Within r2SCAN+rVV10, Nb3WSe8 [Cm, No. 8] is found to have a nearest neighbours (W–Se) of 2.53 Å and a nearest neighbours (Nb–Se) of 2.58 Å. Hf2IrIn [P4/mmm, No. 123] was studied in DFT (r2SCAN), where its nearest neighbours (Hf–Ir) equals 2.82 Å and its nearest neighbours (In–In) equals 3.05 Å. Within r2SCAN+rVV10, NdScSb [I4/mmm, No. 139] is found to have a nearest neighbours (Sc–Sb) of 3.05 Å and a nearest neighbours (Nd–Sb) of 3.25 Å. Within DFT (r2SCAN), YNiRhSn [F-43m] is found to have a nearest neighbours (Ni–Sn) of 2.83 Å, a nearest neighbours (Rh–Sn) of 2.83 Å and a nearest neighbours (Y–Ni) of 2.83 Å. Within DFT (r2SCAN), Mg3Ir2In2 [R-3m, No. 166] is found to have a nearest neighbours (Ir–In) of 2.67 Å, a nearest neighbours (Mg–Ir) of 2.67 Å and a nearest neighbours (Mg–Mg) of 2.91 Å. Within r2SCAN+U, SrGd2Co2O7 [P21] is found to have a nearest neighbours (Co–O) of 1.85 Å, a nearest neighbours (Gd–O) of 2.22 Å and a nearest neighbours (Sr–O) of 2.58 Å. Within r2SCAN+rVV10, Cd2AsBr [I-42d, No. 122] is found to have a nearest neighbours (Cd–As) of 2.55 Å and a nearest neighbours (Cd–Br) of 2.90 Å. La6PtTe2 [P-62m, No. 189] was studied in r2SCAN+rVV10, where its nearest neighbours (La–Pt) equals 2.98 Å and its nearest neighbours (La–Te) equals 3.36 Å. Within r2SCAN+rVV10, BaLa3Se4 [Cmmm, No. 65] is found to have a nearest neighbours (La–Se) of 3.02 Å and a nearest neighbours (Ba–Se) of 3.17 Å. Ti3Co [I-42m] was studied in DFT (r2SCAN), where its nearest neighbours (Ti–Co) equals 2.45 Å. Within DFT (r2SCAN), Pt2RhSn [P4/mmm] is found to have a nearest neighbours (Pt–Pt) of 2.79 Å and a nearest neighbours (Rh–Sn) of 2.79 Å. CoCr3(PO4)6 [P1, No. 1] was studied in r2SCAN+U, where its nearest neighbours (P–O) equals 1.50 Å, its nearest neighbours (Cr–O) equals 1.79 Å and its nearest neighbours (Co–O) equals 1.89 Å. Within DFT (r2SCAN), Y2Pd9Zn [P4/mmm, No. 123] is found to have a nearest neighbours (Pd–Pd) of 2.71 Å, a nearest neighbours (Pd–Zn) of 2.71 Å and a nearest neighbours (Y–Pd) of 2.87 Å. Within DFT (r2SCAN), WFeSn [F-43m, No. 216] is found to have a nearest neighbours (Fe–Sn) of 2.53 Å and a nearest neighbours (W–Fe) of 2.53 Å. Within DFT (r2SCAN), LaNi2RhGa4 [R-3m] is found to have a nearest neighbours (Ni–Ga) of 2.45 Å, a nearest neighbours (Rh–Ga) of 2.56 Å and a nearest neighbours (La–Ga) of 3.11 Å. Rb2KPu3O12 [R-3m] was studied in DFT (r2SCAN), where its nearest neighbours (Pu–O) equals 1.79 Å, its nearest neighbours (Rb–O) equals 2.90 Å and its nearest neighbours (K–O) equals 2.92 Å.